## ZrSi/InGaP2(110) stack
r²SCAN with HSE06 band edges results
remark: this method failed a lab check: a barrier's change between two contacts on one III–V crystal; this method failed a lab check: a barrier's change between two nitrides or other such compounds on Si or Ge
E_c − E_F at the interface: 0.87 eV
E_F − E_v at the interface: 0.86 eV

## Ni(111) on SnO2(110) (rutile structure)
r²SCAN+rVV10 with HSE06 band edges results
E_c − E_F at the interface: 0.00 eV